DFT results

| Crystal | Symmetry | System | Method | Result |
|---|---|---|---|---|
| copper aluminum oxide CuAl₂O₄ | I4₁/amd, no. 141 | point defect Mg_Cu, 1/4 substitution | GGA-PBEsol | electronic density of states near the Fermi level (within about 0.4 eV) 0.379 states/eV per atom; spin polarisation near the Fermi level -74.50 %; total spin moment per cell 3 Bohr magnetons; maximum atom-resolved spin moment 0.633 Bohr magnetons |
| InAl₅P₄Sb₂ | P3m1, no. 156 | point defect Ga_Al (site 1 of 5), 1/15 substitution | r2SCAN+SOC | electronic density of states near the Fermi level (within about 0.4 eV) 0.098 states/eV per atom |